Calculated properties

## Ti$_2$AuBe$_2$ (space group P4/mbm, no. 127)
r2SCAN meta-GGA results
shear modulus: 105 GPa
Young's modulus: 256 GPa

## NiPdSb$_6$ (space group C2/m, no. 12)
r2SCAN+rVV10 results
shear modulus: 35 GPa
Young's modulus: 91 GPa

## In2AsS (space group P4/mmm)
r2SCAN+rVV10 results
shear modulus: 42 GPa
Young's modulus: 107 GPa

## ZnAu$_2$O$_4$ (space group I4$_1$/amd, no. 141)
DFT (PBEsol) results
shear modulus: 27 GPa
Young's modulus: 72 GPa

## Li$_6$PbBi (space group P4/mmm, no. 123)
r2SCAN+rVV10 results
shear modulus: 22 GPa
Young's modulus: 52 GPa

## LiMnO(PO$_4$) (space group P-1, no. 2)
r2SCAN+U results
shear modulus: 62 GPa
Young's modulus: 159 GPa

## W$_3$Si$_4$ (space group I4/mmm, no. 139)
r2SCAN meta-GGA results
shear modulus: 192 GPa
Young's modulus: 458 GPa

## ZrMoAl$_6$ (space group P4/mmm, no. 123)
r2SCAN meta-GGA results
shear modulus: 99 GPa
Young's modulus: 236 GPa

## SrCuScS3 (space group Cmcm)
r2SCAN meta-GGA results
shear modulus: 34 GPa
Young's modulus: 87 GPa

## Zr$_5$Si$_3$N (space group P6$_3$/mcm, no. 193)
r2SCAN meta-GGA results
shear modulus: 109 GPa
Young's modulus: 266 GPa

## NaFePO$_4$ (space group Pnma, no. 62)
r2SCAN+rVV10 results
shear modulus: 48 GPa
Young's modulus: 125 GPa

## ordered Hf$_{0.5}$Ti$_{2.5}$N$_2$ (space group C2/m, no. 12)
r2SCAN meta-GGA results
shear modulus: 126 GPa
Young's modulus: 315 GPa

## LaMn$_6$Sn$_2$Ge$_4$ (space group P6/mmm, no. 191)
r2SCAN meta-GGA results
shear modulus: 48 GPa
Young's modulus: 118 GPa

## La$_3$MgBi$_5$ (space group P6$_3$/mcm, no. 193)
r2SCAN meta-GGA results
shear modulus: 14 GPa
Young's modulus: 39 GPa

## Cu$_3$PSe$_3$S (space group Cm, no. 8)
r2SCAN meta-GGA results
shear modulus: 32 GPa
Young's modulus: 83 GPa

## CrMnB$_2$ (space group Amm2, no. 38)
r2SCAN meta-GGA results
shear modulus: 214 GPa
Young's modulus: 504 GPa